Simulation summary

Within r2SCAN+rVV10, BaSrZn3 (170) in Cmcm, No. 63 (top layer Zn, then BaZn) is found to have an outer atoms move out from slab middle (Zn) of -0.25 Å.

Cu2ZrTe2Se (100) in C2/m, No. 12 (top layer Cu, then TeSe) was studied in r2SCAN, where its outer atoms move out from slab middle (Cu) equals -0.33 Å.

CuAu-ordered In0.5Ga0.5P (001) (top layer half a layer of Ga, then P) was studied in r2SCAN, where its outer atoms move out from slab middle (Ga) equals -1.10 Å.

ordered Mg0.5Zn0.5S (010) in Pna2_1, No. 33 (top layer MgZnS2, then MgZnS2, pattern: 1 of 2 that end so) was studied in r2SCAN, where its outer atoms move out from slab middle (S) equals 0.10 Å, its outer atoms move out from slab middle (Mg) equals -0.35 Å and its outer atoms move out from slab middle (Zn) equals -0.45 Å.

The (112) surface of Ba2Nd2Cu2Ti2O11 in P4/mmm (ending in Cu over O (out of TiO2), half a plane of Ba2O2, 2 O, TiO (out of TiO2) and Nd2O) was studied in r2SCAN, where its outer atoms move out from slab middle (Cu) equals -0.60 Å.

Mg2Rh (101) in I4/mmm, No. 139 (top layer half a layer of Rh, then Mg) was studied in r2SCAN, where its outer atoms move out from slab middle (Rh) equals -0.38 Å.

Ba2Hf3O8 (31-1) in C2/m, No. 12 (top layer O, then O and Hf) was studied in r2SCAN, where its outer atoms move out from slab middle (O) equals -0.11 Å.

V3GaC2 (10-10) in P6_3/mmc, No. 194 (top layer 0.5 Ga (out of VGa), then V (out of VC), C (out of VC), VGa0.5 (out of VGa) and VC) was studied in r2SCAN, where its outer atoms move out from slab middle (Ga) equals -0.14 Å.

Within r2SCAN+rVV10, ordered MgSnAs1.5P0.5 (001) in C2, No. 5 (top layer half a layer of As, then Mg) is found to have an outer atoms move out from slab middle (As) of -0.33 Å.

Within r2SCAN+rVV10, the (10-11) surface of hexagonal antiperovskite Ba3SbN in P63/mmc (ending in half a plane of N over 2 Ba) is found to have an outer atoms move out from slab middle (N) of 0.12 Å.

Within r2SCAN, InF2 (111) in C2/c, No. 15 (top layer F, then F and F) is found to have an outer atoms move out from slab middle (F) of -0.15 Å.

La2NiO4 (001) in P4_2/ncm, No. 138 (top layer 2 O, then 2 La) was studied in r2SCAN+U, where its outer atoms move out from slab middle (O) equals -0.02 Å.

Within r2SCAN, Ta4GaC3 (10-10) in P6_3/mmc, No. 194 (top layer Ga (out of Ta2GaC2), then 2 Ta (out of Ta4C2), 2 C (out of Ta2GaC2), Ta2Ga (out of Ta2GaC2), Ta2C2 (out of Ta4C2), Ta2C2 (out of Ta2GaC2) and Ta2GaC2) is found to have an outer atoms move out from slab middle (Ga) of -0.16 Å.

Within r2SCAN, CaRh3B2 (10-10) in P6/mmm, No. 191 (top layer half a layer of CaRh, then B) is found to have an outer atoms move out from slab middle (Rh) of -0.15 Å and an outer atoms move out from slab middle (Ca) of -0.33 Å.

L12 VPd3 (110) (top layer half a layer of VPd, then 2 Pd) was studied in r2SCAN, where its outer atoms move out from slab middle (V) equals -0.29 Å and its outer atoms move out from slab middle (Pd) equals -0.02 Å.

Within r2SCAN+rVV10, AgMg2GaSe4 (101) in I-42m, No. 121 (top layer half a layer of Ag, then Se) is found to have an outer atoms move out from slab middle (Ag) of -1.01 Å.